Simulation summary

According to HSE, ThPo2 (Pnma) has a calculated minimum vertical gap between the valence and conduction bands of 1.50 eV and a calculated E_gap with SO coupling of 0.94 eV. According to r²SCAN, with faces that a learned potential relaxed and DFT didn't, KCa4Fe2TiSbO11 (P21, monoclinic) has a formation energy of a 5 nm nanoparticle from MLIP-relaxed slabs (no DFT relaxation) of -2.514 eV/atom.